1. Rh-In compound RhIn2 (P4/mmm, #123): DFT (PBEsol) volume 20.7 Å³ per atom
2. SnGaZn2Au4La2 (C222, #21): AM05 density of states within about 0.4 eV of the Fermi level 0.555 states/eV per atom
3. chalcopyrite ZnSnP2 (I-42d): DFT (PBEsol) volume 22.3 Å³ per atom
4. Ti-W compound TiW4 (P-1, #2): HSE12s+SOC density of states within about 0.4 eV of the Fermi level 0.506 states/eV per atom
5. ordered BeGe0.5Si0.5As2 (I-4, #82): DFT (PBEsol) volume 19.1 Å³ per atom
6. La2Ba2O2S3 (C2/m, #12): DFT (r2SCAN) formation energy -2.86 eV per atom
7. Li (Im-3m): HISS computed band gap 0.00 eV; vs lab value: band gap 0 eV (bcc, a metal, no gap)
8. W-Mo-Ir-Co compound WMoIrCo (Pmmm, #47), biaxial ε_∥ = +2.4%, (001) plane: DFT (PBEsol) volume 14.1 Å³ per atom
9. Fe2Si (diiron silicide) (P-3m1, #164), biaxial ε_∥ = -0.5%, (0001) plane: HISS density of states within about 0.2 eV of the Fermi level 0.198 states/eV per atom, spin polarisation near the Fermi level -12.58 %, largest spin moment on one atom 3.143 μB
10. Sr2PdPtAs2 (strontium palladium platinum arsenide) (Pc, #7): r2SCAN+D3(BJ)-ATM density of states within about 0.4 eV of the Fermi level 0.391 states/eV per atom
11. zinc-blende BeS (F-43m), -2% uniaxial strain along [110]: DFT (r2SCAN) lowest optical phonon at the zone centre (negative if imaginary) 557.3 cm⁻¹, mean lattice thermal conductivity at 300 K 155.5 W/(m K), mean lattice thermal conductivity at 300 K with a single isotope of each element 169.5 W/(m K)
12. HfTa2C2 (hafnium tantalum carbide) (Immm, #71): DFT (PBEsol) elastic Debye temperature 447.2 K
13. CuAl3P2Se2 (P-4m2): AM05 (remark: doubtful) mean electronic relative permittivity 8.110, long-wavelength refractive index (mean over directions) 2.848
14. Mo-Pd compound MoPd4 (I4/m, #87), biaxial ε_∥ = +2%, (001) plane: DFT (PBEsol) density of states within about 0.2 eV of the Fermi level 0.797 states/eV per atom, energy relative to the unstrained cell 8.770 meV/atom, mean in-plane stress, positive in tension 4.610 GPa
15. AlGaTe3 (aluminum gallium telluride) (Cc, #9), biaxial ε_∥ = +1%, (100) plane: DFT-LDA energy relative to the unstrained cell 1.148 meV/atom, mean in-plane stress, positive in tension 0.675 GPa
16. ordered RbCl0.5Br0.5 (P4/mmm, #123): DFT (PBEsol) computed smallest direct gap 4.478 eV
17. BaMgZnGa2 (I-4m2), +1% uniaxial strain along [110]: DFT (r2SCAN) (remark: without LO-TO splitting) highest zone-center phonon 228 cm⁻¹
18. Pt6GaSb (Fm-3m): DFT (PBEsol) Poisson's ratio (Hill average) 0.377, longitudinal speed of sound in a polycrystal 4.178 km/s, transverse speed of sound in a polycrystal 1.855 km/s, elastic Debye temperature 249.8 K
19. BaAu2Sb2 (P21/m): DFT-LDA formation energy -0.62 eV per atom
20. ZrNi2P2 (I4/mmm), +1% biaxial strain in the (100) plane, other dimensions held: hybrid DFT (HSE06) lowest optical phonon at the zone centre (negative if imaginary) 141.7 cm⁻¹
21. Zn3Co6Si2Ge (Cmmm, #65), biaxial ε_∥ = -1%, (001) plane: DFT (r2SCAN) density of states within about 0.4 eV of the Fermi level 0.515 states/eV per atom, energy relative to the unstrained cell 0.654 meV/atom, mean in-plane stress, positive in tension -0.862 GPa
22. rutile-type ZrO2 (P42/mnm), at 4 GPa: rigid-ion Morse (force field) (remark: without LO-TO splitting) highest zone-center phonon 955 cm⁻¹; vs lab value: ZrO2 (monoclinic, P21/c) at ambient pressure: highest zone-centre phonon 757 cm⁻¹ (highest Raman-active mode, Raman spectroscopy)
23. LiAgAl2S4 (lithium silver aluminum sulfide) (I-4, #82), fixed LiAgAl2Se4 cell: hybrid DFT (HSE06) computed band gap 3.33 eV
24. TaNbC2 (Pmmn): DFT (r2SCAN) density of states within about 0.2 eV of the Fermi level 0.313 states/eV per atom
25. Mg3MoO6 (R3): AM05 computed band gap 2.47 eV
26. VRuRhPt (Pmmm): DFT (PBEsol) phonon-limited resistivity at 300 K 11.5 μΩ cm
27. Co2AlSi (cobalt aluminum silicide) (Fm-3m, #225), biaxial ε_∥ = +0.8%, (110) plane: DFT (r2SCAN) density of states within about 0.2 eV of the Fermi level 0.255 states/eV per atom, mean Fermi velocity 7.112 10⁵ m/s, spin polarisation near the Fermi level 53.76 %, largest spin moment on one atom 0.745 μB, energy relative to the unstrained cell 1.816 meV/atom, mean in-plane stress, positive in tension 3.297 GPa
28. GaAgC4N4 (P-43m, #215): DFT (r2SCAN) lowest optical phonon at the zone centre (negative if imaginary) 28.59 cm⁻¹, mean electronic relative permittivity 2.242, long-wavelength refractive index (mean over directions) 1.498, birefringence (extraordinary less ordinary index) 0.000
29. Hf3VC4 (hafnium vanadium carbide) (Pm-3m, #221): PET-OMAD-S (machine-learned potential) longitudinal speed of sound in a polycrystal 6.287 km/s, transverse speed of sound in a polycrystal 3.750 km/s, elastic Debye temperature 548.6 K
30. Ag-Cu-Zn compound Ag2CuZn (C2/m, #12): DFT (r2SCAN) mean distance from the Ag site to its 12 nearest neighbours 2.775 Å
31. VAu5 (P2/m), +0.75% biaxial strain in the (001) plane: hybrid DFT (HSE06) computed band gap 0.00 eV
32. HfTiTa8Mo2 (P-1): rev-vdW-DF2 density of states within about 0.4 eV of the Fermi level 1.232 states/eV per atom